DFT results

RPBE//rev-vdW-DF2 predicts that HI adsorbed on Ru(0001) with a precoverage of 6.9 CH3 nm⁻² (supercell area of 1.02 nm²) (remark: the same calculation in rev-vdW-DF2 missed its lab check on clean surfaces; an adsorbed state may be short-lived; it binds differently on the clean surface) has a change in adsorption energy relative to the clean surface (positive = weaker binding) of 0.25 eV.